Ba3TiFe2O9 (space group P-3m1), neutral Li interstitial defect, 30-atom supercell, referenced to the pure elements
functional: HSE06
remark: doubtful: it includes the strain energy of another functional's geometry
formation energy: -1.84 eV

Hf3TiNbN5 (space group R3m), neutral Hf vacancy (site 1 of 3), 40-atom supercell, referenced to the pure elements
functional: PBEsol
remark: doubtful
formation energy: 2.53 eV

TaCo4Cu (space group F-43m), neutral Cu-on-Co antisite defect, 24-atom supercell, referenced to the pure elements
functional: LDA
remark: doubtful: it includes the strain energy of another functional's geometry
formation energy: 0.29 eV

Zn5Se3Te2 (space group R3m), neutral Se-on-Te antisite defect (site 1 of 2), 40-atom supercell, referenced to the pure elements
functional: r2SCAN+SOC
remark: doubtful: it includes the strain energy of another functional's geometry
formation energy: -0.65 eV

Ta2MoZn (space group P4/mmm), neutral Zn vacancy, 32-atom supercell, referenced to the pure elements
functional: HSE06
remark: doubtful: it includes the strain energy of another functional's geometry
formation energy: 2.62 eV

Ge6STe5 (space group Pm), neutral Te vacancy (site 4 of 5), 24-atom supercell, referenced to the pure elements
functional: LDA
remark: doubtful: it includes the strain energy of another functional's geometry
formation energy: 1.96 eV

NbNi2Sn (space group Fm-3m), neutral Nb vacancy, 32-atom supercell, referenced to the pure elements
functional: r2SCAN
formation energy: 0.30 eV

NbWCrMn (space group F-43m), neutral W vacancy, 32-atom supercell, referenced to the pure elements
functional: PBEsol
formation energy: 3.91 eV